Relaxed structures from a DFT study of an ordered monolayer of the thiol C11H24S (R-SH → RS* + ½ H2, R = undecyl) on bare Ta(110)

They can include metastable forms, forms that only their symmetry keeps from distorting, and reference structures, such as a clean host or a free molecule. Many lattices were held, and may come from another functional. Learned potentials proposed many of the starting structures, and made any amorphous part.

A slab (22 C, 46 H, 2 S and 20 Ta atoms), relaxed in rev-vdW-DF2 with the first 10 atoms held:
90
Lattice="-6.6556 2.6893 0 -0.9508 -5.3786 0 0 0 42" pbc="T T F"
Ta -2.852 -4.034 1
Ta -6.656 -1.345 1
Ta -3.803 -1.345 1
Ta -0.951 -1.345 1
Ta -4.754 1.345 1
Ta -4.754 -2.689 3.329
Ta -1.902 -2.689 3.329
Ta -5.705 0 3.329
Ta -2.852 0 3.329
Ta 0 0 3.329
Ta -6.674 -1.385 5.61
Ta -3.784 -1.325 5.604
Ta -0.927 -1.341 5.645
Ta -2.86 -4.035 5.695
Ta -4.735 1.337 5.655
Ta -4.629 -2.571 7.937
Ta -1.847 -2.608 7.937
Ta -5.769 -0.154 7.863
Ta -2.894 -0.016 8.061
Ta -6.594 2.571 8.088
S -4.766 1.264 9.526
S -2.292 -4.249 9.683
C -4.749 0.823 11.336
H -2.293 -1.706 11.386
H -5.225 -0.171 11.38
C -2.056 -3.849 11.48
H -0.962 -3.798 11.593
H -3.684 0.712 11.594
H -3.783 -2.559 11.791
H -6.054 -2.51 11.85
H -6.534 1.834 11.941
H -2.425 -4.721 12.046
C -2.693 -2.557 11.97
C -5.455 1.868 12.171
C -2.388 -2.406 13.467
H -1.29 -2.349 13.606
H -2.704 -0.271 13.697
C -5.224 1.73 13.677
H -5.086 -3.655 13.88
H -2.701 -3.331 13.992
H -6.496 -1.544 14.025
H -4.136 -1.252 14.029
H -5.606 0.755 14.038
C -3.038 -1.216 14.168
H -1.267 -5.23 14.318
C -6.826 -2.509 14.461
C -2.704 -1.192 15.661
H -1.603 -1.189 15.787
C -6.5 -2.515 15.951
H -2.95 0.934 15.966
H -5.401 -2.515 16.085
H -3.051 -2.138 16.124
H -6.75 -0.386 16.226
H -4.399 -0.014 16.314
C -3.298 -0.012 16.426
H -5.908 1.921 16.41
H -1.542 -4.018 16.589
C -7.096 -1.325 16.702
C -2.934 -0.015 17.911
H -1.832 -0.03 18.019
H -4.099 -3.264 18.213
C -6.732 -1.303 18.185
H -5.63 -1.31 18.291
H -3.291 -0.957 18.373
H -6.953 0.83 18.449
H -4.605 1.186 18.582
H -7.084 -2.237 18.664
C -3.502 1.174 18.682
H -1.75 -2.785 18.832
C -0.648 -2.792 18.934
C -3.126 1.177 20.163
H -2.975 -4.228 20.263
C -6.931 -0.069 20.417
H -4.255 -2.07 20.458
H -5.829 -0.087 20.52
H -0.47 -0.623 20.647
H -3.491 0.246 20.638
H -5.723 -2.971 20.832
C -4.623 -3 20.931
H -7.294 -0.991 20.912
H -1.934 -1.523 21.033
C -0.835 -1.54 21.147
C -4.236 -3.014 22.409
H -3.141 -3.008 22.532
C -0.467 -1.498 22.628
H -6.029 1.216 22.764
H -4.639 -2.14 22.945
H -3.667 1.459 22.91
H -0.888 -0.611 23.127
H -0.845 -2.389 23.156

A slab (22 C, 46 H, 2 S and 20 Ta atoms), relaxed in rev-vdW-DF2 with the first 10 atoms held:
90
Lattice="6.6556 5.3786 0 -3.8032 2.6893 0 0 0 42" pbc="T T F"
Ta -1.902 1.345 1
Ta 0.951 1.345 1
Ta 0 4.034 1
Ta 2.852 4.034 1
Ta 1.902 6.723 1
Ta 0 0 3.329
Ta -0.951 2.689 3.329
Ta 1.902 2.689 3.329
Ta 0.951 5.379 3.329
Ta 3.803 5.379 3.329
Ta 0.968 1.379 5.599
Ta -0.006 4.034 5.628
Ta 1.91 6.721 5.633
Ta 4.736 6.687 5.612
Ta 2.857 4.041 5.697
Ta 0.062 0.087 7.89
Ta -1.004 2.6 7.895
Ta 1.867 2.667 7.976
Ta 0.934 5.376 7.98
Ta 3.855 5.399 8.062
S 2.159 6.657 9.629
S -0.314 4.106 9.687
H 1.559 1.809 11.047
C -1.179 4.389 11.319
H 4.475 4.493 11.408
C 1.754 6.979 11.419
H -1.228 2.282 11.738
H 2.999 2.655 11.724
H 6.089 5.222 11.674
H 1.798 4.873 11.894
C -0.958 3.219 12.265
C 2.103 5.833 12.355
H 0.117 3.141 12.516
H 3.198 5.787 12.497
H -2.858 3.332 13.303
C -1.779 3.347 13.552
H 0.312 5.998 13.556
C 1.409 5.997 13.712
H -1.589 4.335 14.017
H -1.64 1.258 14.103
H 1.653 6.992 14.134
H 1.613 3.917 14.277
C -1.47 2.249 14.57
C 1.769 4.916 14.731
H -0.393 2.283 14.829
H 2.847 4.978 14.975
H 3.28 7.644 15.601
C -2.3 2.354 15.85
H -0.131 4.931 15.763
C 0.944 5.019 16.014
H -2.174 3.366 16.284
H 1.069 6.031 16.449
H 4.625 5.675 16.463
H 1.215 2.96 16.624
C 4.724 6.688 16.902
C 1.305 3.972 17.067
H -0.863 1.419 17.17
H 2.369 4.085 17.351
H 2.804 6.645 17.901
H -0.631 3.923 18.034
C 3.871 6.773 18.167
C 0.431 4.055 18.318
H -2.702 2.412 18.596
H 0.502 5.075 18.745
H 4.189 4.729 18.8
H 0.732 2.013 18.968
C 4.254 5.747 19.232
C 0.801 3.035 19.393
H 5.316 5.886 19.514
H 1.862 3.171 19.679
H 2.319 5.686 20.196
H -1.139 2.992 20.351
C 3.379 5.822 20.482
C -0.078 3.126 20.638
H 3.446 6.84 20.913
H 3.683 3.781 21.12
H -0.01 4.15 21.057
H 0.193 1.093 21.311
C 3.749 4.797 21.554
C 0.286 2.115 21.723
H 4.807 4.934 21.844
H 1.351 2.237 21.993
H 1.798 4.748 22.53
H -1.648 2.116 22.734
C 2.86 4.886 22.793
C -0.58 2.249 22.974
H 2.954 5.872 23.277
H -0.465 3.248 23.428
H 3.123 4.121 23.54
H -0.312 1.502 23.737

A slab (22 C, 46 H, 2 S and 20 Ta atoms), relaxed in rev-vdW-DF2 with the first 10 atoms held:
90
Lattice="6.6556 5.3786 0 -3.8032 2.6893 0 0 0 42" pbc="T T F"
Ta -1.902 1.345 1
Ta 0.951 1.345 1
Ta 0 4.034 1
Ta 2.852 4.034 1
Ta 1.902 6.723 1
Ta 0 0 3.329
Ta -0.951 2.689 3.329
Ta 1.902 2.689 3.329
Ta 0.951 5.379 3.329
Ta 3.803 5.379 3.329
Ta 0.967 1.379 5.599
Ta -0.007 4.034 5.628
Ta 1.91 6.722 5.634
Ta 4.736 6.688 5.613
Ta 2.857 4.042 5.695
Ta 0.06 0.088 7.894
Ta -1.003 2.601 7.895
Ta 1.869 2.669 7.971
Ta 0.933 5.377 7.981
Ta 3.853 5.4 8.062
S 2.155 6.655 9.632
S -0.326 4.11 9.692
H 1.532 1.818 11.035
C -1.21 4.389 11.316
H 4.441 4.469 11.39
C 1.722 6.964 11.418
H -1.279 2.278 11.708
H 2.97 2.647 11.734
H 6.044 5.21 11.687
H 1.766 4.858 11.884
C -1.003 3.206 12.249
C 2.064 5.815 12.354
H 0.071 3.117 12.5
H 3.157 5.772 12.506
H -2.904 3.31 13.286
C -1.825 3.322 13.535
H 0.26 5.967 13.537
C 1.354 5.97 13.703
H -1.635 4.304 14.011
H -1.689 1.227 14.065
H 1.588 6.965 14.132
H 1.556 3.889 14.263
C -1.518 2.213 14.543
C 1.708 4.887 14.722
H -0.442 2.243 14.803
H 2.785 4.948 14.972
H 3.229 7.603 15.565
H -0.198 4.895 15.741
C -2.353 2.309 15.819
C 0.875 4.986 15.999
H -2.227 3.319 16.259
H 4.564 5.626 16.426
H 0.994 5.998 16.435
H 1.153 2.927 16.612
C 4.662 6.637 16.869
H -0.927 1.365 17.146
C 1.229 3.94 17.056
H 2.288 4.062 17.355
H 2.733 6.595 17.85
H -0.721 3.881 17.993
C 3.798 6.723 18.127
C 0.336 4.017 18.293
H -2.781 2.365 18.553
H 0.396 5.038 18.722
H 4.113 4.681 18.771
H 0.636 1.977 18.95
C 4.17 5.701 19.201
C 0.693 2.999 19.375
H 5.227 5.844 19.495
H 1.749 3.14 19.679
H 2.222 5.633 20.141
H -1.262 2.941 20.303
C 3.279 5.778 20.44
C -0.207 3.087 20.606
H 3.332 6.8 20.865
H -0.156 4.114 21.022
H 3.581 3.742 21.094
H 0.08 1.059 21.292
C 3.643 4.761 21.523
C 0.149 2.084 21.703
H 4.7 4.901 21.815
H 1.206 2.222 21.995
H 1.689 4.71 22.494
H -1.807 2.069 22.67
C 2.75 4.855 22.759
C -0.746 2.209 22.936
H 2.838 5.844 23.238
H -0.65 3.207 23.394
H 3.015 4.096 23.512
H -0.49 1.462 23.704

A slab (11 C, 23 H, 1 S and 12 Ta atoms), relaxed in rev-vdW-DF2 with the first 6 atoms held:
47
Lattice="4.754 2.6893 0 -3.8032 2.6893 0 0 0 42" pbc="T T F"
Ta -1.902 1.345 1
Ta 0.951 1.345 1
Ta 0 4.034 1
Ta 0 0 3.329
Ta -0.951 2.689 3.329
Ta 1.902 2.689 3.329
Ta 0.927 1.307 5.634
Ta 0.027 4.068 5.635
Ta -1.901 1.344 5.676
Ta 1.836 2.588 7.904
Ta -0.878 2.782 7.909
Ta 4.751 2.689 8.08
S 2.794 4.07 9.56
H 1.684 2.13 11.359
C 2.92 3.888 11.407
H -0.854 0.72 11.573
H -1.802 2.222 11.819
H 0.823 3.594 11.845
C 1.781 3.052 11.967
H 0.76 0.924 13.413
C 2.015 2.688 13.436
H 2.976 2.145 13.524
C 0.899 1.831 14.035
H -0.061 2.382 13.983
H 2.135 3.61 14.04
C 1.173 1.412 15.48
H -1.673 3.546 15.522
H 0.855 5.035 15.462
C 0.064 0.555 16.091
H -0.892 1.115 16.062
H 1.324 2.317 16.102
C -3.448 2.81 17.528
H 0.039 3.744 17.513
H -2.494 2.248 17.555
H 3.044 2.515 18.103
C 0.196 4.645 18.141
H 0.519 1.019 18.156
H -0.781 2.45 19.521
H 1.431 3.662 19.627
C 0.47 4.212 19.582
H -1.599 3.893 20.118
C -0.643 3.339 20.165
H 0.605 5.109 20.218
C -0.376 2.896 21.603
H 0.552 2.303 21.671
H -1.199 2.277 21.995
H -0.263 3.765 22.271

A slab (11 C, 23 H, 1 S and 12 Ta atoms), relaxed in rev-vdW-DF2 with the first 6 atoms held:
47
Lattice="4.754 2.6893 0 -3.8032 2.6893 0 0 0 42" pbc="T T F"
Ta -1.902 1.345 1
Ta 0.951 1.345 1
Ta 0 4.034 1
Ta 0 0 3.329
Ta -0.951 2.689 3.329
Ta 1.902 2.689 3.329
Ta -1.874 1.379 5.635
Ta -0.024 3.996 5.634
Ta 0.948 1.345 5.674
Ta 1.966 2.789 7.908
Ta 0.876 5.283 7.903
Ta -0.957 2.69 8.077
S 0.966 1.325 9.561
H -0.576 3.887 11.339
C 1.075 1.148 11.409
H -2.88 2.759 11.587
H 0.219 1.703 11.829
H 2.492 2.728 11.81
C 2.41 1.632 11.949
C -1.211 3.944 13.422
H 0.953 3.996 13.394
H -1.295 2.843 13.526
H 4.007 2.814 13.936
H 1.763 1.675 14.025
C 0.124 4.4 14.009
H 0.234 2.863 15.527
C 0.312 3.967 15.463
H 2.477 4.028 15.454
H -3.039 2.832 16.013
H -0.523 4.362 16.075
C 1.641 4.416 16.069
H -0.763 1.363 17.521
C 1.827 3.969 17.519
H 1.762 2.864 17.574
C -1.606 1.744 18.131
H -1.546 2.849 18.069
H 0.985 4.349 18.13
C -1.416 1.312 19.585
H 0.742 1.445 19.588
H 3.301 2.895 19.651
H -0.073 2.918 20.12
H -2.267 1.679 20.192
C -0.106 1.814 20.196
C 0.079 1.395 21.653
H 0.066 0.296 21.756
H 1.036 1.758 22.061
H -0.729 1.796 22.286

A slab (11 C, 23 H, 1 S and 12 Ta atoms), relaxed in rev-vdW-DF2 with the first 6 atoms held:
47
Lattice="4.754 2.6893 0 -3.8032 2.6893 0 0 0 42" pbc="T T F"
Ta -1.902 1.345 1
Ta 0.951 1.345 1
Ta 0 4.034 1
Ta 0 0 3.329
Ta -0.951 2.689 3.329
Ta 1.902 2.689 3.329
Ta 0.924 1.309 5.635
Ta 0.025 4.071 5.635
Ta -1.9 1.344 5.675
Ta 1.832 2.594 7.903
Ta -0.883 2.785 7.909
Ta 0.957 5.372 8.08
S 2.916 3.985 9.561
H 1.459 2.286 11.346
C 2.7 4.04 11.407
H -2.83 2.116 11.572
H -1.1 1.718 11.822
H 3.121 1.966 11.85
C 2.288 2.687 11.963
H 0.625 0.999 13.389
C 1.852 2.783 13.428
H 1.011 3.5 13.506
C 1.422 1.44 14.021
H 2.67 3.211 14.04
H -1.533 3.417 13.978
H 0.663 5.131 15.422
C 0.919 1.551 15.46
H 0.065 2.257 15.494
H -2.456 2.199 16.045
H 1.707 2.005 16.092
C -3.313 2.902 16.064
H -0.323 3.935 17.438
C -0.039 0.331 17.493
H -0.887 1.044 17.511
H 0.742 0.779 18.138
H 1.306 3.656 18.059
C 0.462 4.374 18.085
H -1.314 2.713 19.406
H 2.901 2.515 19.549
C -0.067 4.477 19.517
H 0.3 2.417 20.051
C -0.542 3.134 20.076
H 0.722 4.89 20.176
H 1.834 1.206 21.542
C -1.092 3.229 21.498
H -1.402 2.244 21.88
H -0.335 3.633 22.189

A slab (22 C, 46 H, 2 S and 28 Ta atoms), relaxed in rev-vdW-DF2 with the first 14 atoms held:
98
Lattice="-9.5081 2.6893 0 -0.9508 -5.3786 0 0 0 42" pbc="T T F"
Ta -2.852 -4.034 1
Ta -9.508 -1.345 1
Ta -6.656 -1.345 1
Ta -3.803 -1.345 1
Ta -0.951 -1.345 1
Ta -7.606 1.345 1
Ta -4.754 1.345 1
Ta -7.606 -2.689 3.329
Ta -4.754 -2.689 3.329
Ta -1.902 -2.689 3.329
Ta -8.557 0 3.329
Ta -5.705 0 3.329
Ta -2.852 0 3.329
Ta 0 0 3.329
Ta -5.69 -4.003 5.637
Ta -3.821 -1.372 5.635
Ta -0.937 -1.305 5.606
Ta -7.617 1.312 5.614
Ta -2.849 -4.034 5.659
Ta -9.508 -1.344 5.698
Ta -6.661 -1.345 5.665
Ta -7.747 -2.811 7.926
Ta -1.764 -2.557 7.886
Ta -2.937 -0.102 7.918
Ta -5.633 0.107 7.913
Ta -8.481 0.017 7.972
Ta -0.07 -0.017 7.988
Ta -4.748 -2.69 8.07
S -2.847 -3.98 9.509
S -6.612 -1.399 9.54
H -1.198 -2.336 10.951
H -5.372 0.512 11.17
C -2.798 -3.723 11.351
C -6.78 -1.096 11.375
H -7.733 -0.545 11.458
H -3.682 -3.096 11.55
H -2.944 -4.71 11.819
C -1.511 -3.023 11.765
H -0.694 -3.764 11.861
H -6.891 -2.084 11.854
C -5.61 -0.283 11.906
H -4.706 -0.919 11.964
H -9.545 1.811 12.569
H -2.496 -1.484 12.902
H -5.316 -3.523 12.979
C -1.673 -2.213 13.05
H -6.771 1.04 13.158
C -5.898 0.366 13.265
C -0.402 -1.458 13.441
H -9.109 0.504 13.68
C -4.699 1.166 13.778
H -1.993 -2.863 13.886
H -6.188 -0.4 14.01
H -3.848 0.478 13.956
H -9.399 -1.9 14.227
H -1.404 0.215 14.373
C -0.618 -0.524 14.63
H -4.319 -1.995 14.678
H -6.749 -2.69 14.849
C -5.921 -3.399 15.043
C -9.816 -2.476 15.079
H -8.09 2.162 15.354
C -4.689 -2.623 15.512
H -1.02 -1.105 15.482
H -3.872 -3.338 15.736
H -8.334 -0.277 15.913
H -5.322 1.312 15.854
H -1.313 -3.473 15.982
C -10.06 -1.538 16.262
H -3.289 -0.387 16.34
H -5.73 -1.003 16.496
C -4.933 -1.734 16.732
C -8.799 -0.83 16.755
H -0.994 -4.805 17.095
H -8.055 -1.587 17.068
C -3.679 -0.987 17.186
H -2.885 -1.719 17.43
H -5.323 -2.348 17.568
H -9.787 0.902 17.604
H -7.312 1.368 17.554
C -9.049 0.136 17.914
H -3.225 -4.096 17.969
H -4.698 0.663 18.149
C -3.904 -0.07 18.389
C -7.774 0.825 18.401
H -7.042 0.054 18.703
H -9.515 -0.411 18.756
C -2.643 0.68 18.82
H -1.844 -0.052 19.044
H -4.286 -0.664 19.241
H -9.686 -2.806 19.291
C -8.009 1.789 19.563
H -4.621 -3.066 19.837
H -8.027 -3.09 19.871
C -3.816 -3.795 20.032
H -2.908 -3.229 20.291
H -8.409 1.258 20.443
H -4.111 -4.382 20.916

A slab (22 C, 46 H, 2 S and 28 Ta atoms), relaxed in rev-vdW-DF2 with the first 14 atoms held:
98
Lattice="-9.5081 2.6893 0 -0.9508 -5.3786 0 0 0 42" pbc="T T F"
Ta -2.852 -4.034 1
Ta -9.508 -1.345 1
Ta -6.656 -1.345 1
Ta -3.803 -1.345 1
Ta -0.951 -1.345 1
Ta -7.606 1.345 1
Ta -4.754 1.345 1
Ta -7.606 -2.689 3.329
Ta -4.754 -2.689 3.329
Ta -1.902 -2.689 3.329
Ta -8.557 0 3.329
Ta -5.705 0 3.329
Ta -2.852 0 3.329
Ta 0 0 3.329
Ta -3.811 -1.367 5.603
Ta -0.93 -1.309 5.607
Ta -7.596 1.33 5.628
Ta -2.847 -4.031 5.66
Ta -6.657 -1.361 5.665
Ta -9.511 -1.339 5.712
Ta -4.755 1.335 5.667
Ta -7.557 -2.785 7.936
Ta -1.772 -2.5 7.905
Ta -5.707 -0.05 7.894
Ta -2.98 -0.114 7.919
Ta -4.72 -2.711 7.951
Ta -8.474 0.067 7.985
Ta -0.074 -0.03 8.07
S -2.918 -3.947 9.499
S -8.909 -1.668 9.697
H -6.261 -1.481 10.975
H -1.102 -2.583 11.133
C -2.862 -3.795 11.356
H -7.207 -0.06 11.412
C -8.316 -1.904 11.452
H -2.554 -1.662 11.495
H -8.18 -2.992 11.565
H -2.42 -4.745 11.698
H -3.91 -3.74 11.697
C -7.035 -1.122 11.682
C -2.018 -2.593 11.756
H -9.135 -1.57 12.11
H -4.461 -0.72 12.637
H -9.127 0.807 12.816
H -5.47 0.68 13.015
C -6.516 -1.211 13.118
C -1.613 -2.597 13.235
H -0.752 -0.606 13.259
C -5.256 -0.364 13.322
H -6.299 -2.266 13.376
H -1.307 -3.62 13.531
C -0.449 -1.641 13.509
H -7.301 -0.879 13.826
H -2.478 -2.345 13.878
H -2.696 0.164 14.316
H -7.411 1.575 14.472
H -4.694 -3.838 14.674
C -4.747 -0.374 14.763
H -9.413 -2.442 14.867
C -9.444 1.009 14.947
C -3.513 0.501 14.984
H -4.516 -1.416 15.065
H -9.192 -0.035 15.218
C -8.217 1.896 15.161
H -5.557 -0.04 15.439
H -0.743 -1.376 15.641
H -1.922 -4.329 15.99
H -6.605 -2.952 16.084
H -2.974 -2.959 16.352
H -7.646 -1.572 16.435
C -3.02 0.502 16.432
C -7.687 1.894 16.596
C -2.74 -3.999 16.658
H -2.791 -0.538 16.74
C -7.403 -2.601 16.767
H -7.446 0.856 16.899
H -3.838 0.838 17.098
H -8.486 2.232 17.285
H -4.836 -2.021 17.651
H -9.727 -0.7 17.651
H -1.308 -2.052 18.026
H -5.884 -0.637 17.962
C -2.245 -3.996 18.105
C -6.86 -2.547 18.196
C -1.039 -3.082 18.328
C -5.629 -1.65 18.327
H -1.982 -5.03 18.407
H -6.608 -3.571 18.536
H -3.069 -3.685 18.776
H -7.654 -2.187 18.878
C -5.09 -1.556 19.753
H -4.198 -0.911 19.807
C -10.05 -0.387 19.772
H -9.174 0.27 19.897
H -4.809 -2.55 20.139
H -9.758 -1.401 20.095
H -5.848 -1.139 20.436
H -1.327 -2.724 20.46

A slab (22 C, 46 H, 2 S and 28 Ta atoms), relaxed in rev-vdW-DF2 with the first 14 atoms held:
98
Lattice="8.5572 8.0679 0 -3.8032 2.6893 0 0 0 42" pbc="T T F"
Ta -1.902 1.345 1
Ta 0.951 1.345 1
Ta 0 4.034 1
Ta 2.852 4.034 1
Ta 1.902 6.723 1
Ta 4.754 6.723 1
Ta 3.803 9.412 1
Ta 0 0 3.329
Ta -0.951 2.689 3.329
Ta 1.902 2.689 3.329
Ta 0.951 5.379 3.329
Ta 3.803 5.379 3.329
Ta 2.852 8.068 3.329
Ta 5.705 8.068 3.329
Ta 0.001 4.039 5.551
Ta 4.736 6.705 5.641
Ta 3.823 9.438 5.638
Ta 0.933 1.324 5.661
Ta 2.866 4.059 5.663
Ta 1.896 6.728 5.676
Ta 6.654 9.405 5.676
Ta 1.897 2.694 7.842
Ta -0.875 2.801 7.873
Ta 0.864 5.267 7.9
Ta 5.644 7.981 7.946
Ta 2.913 8.168 7.916
Ta 3.793 5.401 8.073
Ta 4.758 10.748 8.076
S -1.781 1.348 9.578
S 1.826 6.753 9.552
H -0.431 2.157 11.322
C -1.348 1.55 11.382
H 2.255 4.675 11.449
C 2.058 6.828 11.394
H 7.841 7.547 11.444
H 3.082 7.225 11.486
H -0.201 5.01 11.718
H -2.153 2.16 11.82
H 5.152 4.903 11.751
H 5.447 7.424 12.019
C 1.887 5.492 12.102
C 7.419 8.308 12.132
C 0.466 5.192 12.583
C 6.152 7.775 12.8
H -0.37 0.417 12.911
H 0.756 3.085 13.003
H 2.552 5.5 12.986
H 0.069 6.082 13.108
H 3.094 8.488 13.299
H 5.644 8.609 13.323
H -1.683 3.583 13.488
C 0.446 4.002 13.542
H 4.385 5.945 13.769
C 6.421 6.656 13.807
C -0.892 3.764 14.241
H 1.22 4.162 14.32
C 5.154 6.197 14.525
H 7.159 7.01 14.555
H -0.49 1.686 14.692
H -1.193 4.684 14.779
H 1.923 6.825 14.87
H 4.736 7.045 15.103
C -0.832 2.595 15.224
H 5.631 10.116 15.183
H 3.273 4.381 15.422
C 1.542 7.686 15.452
C -2.149 2.29 15.936
H -0.051 2.806 15.981
C 4.058 4.598 16.174
H 2.327 7.918 16.199
H 6.925 8.31 16.397
H -2.508 3.195 16.462
H 0.768 5.212 16.515
H 3.684 5.462 16.757
H 4.454 8.599 16.865
C 6.532 9.2 16.927
H 2.127 2.812 17.087
C 0.409 6.082 17.1
C 5.225 8.828 17.627
H -1.265 1.387 17.691
C 2.923 3.018 17.831
H 1.2 6.292 17.847
H 5.747 6.765 17.995
H -0.373 3.633 18.161
H 4.844 9.7 18.192
H 2.569 3.886 18.42
H 3.281 7.017 18.555
C 5.374 7.633 18.57
H 0.975 1.214 18.762
C -0.728 4.496 18.753
C 4.075 7.258 19.282
H 6.157 7.859 19.318
C -2.02 4.125 19.481
H 0.068 4.703 19.493
H 4.208 6.38 19.934
H 3.709 8.089 19.907
H 1.436 2.262 20.123
H -1.887 3.236 20.118
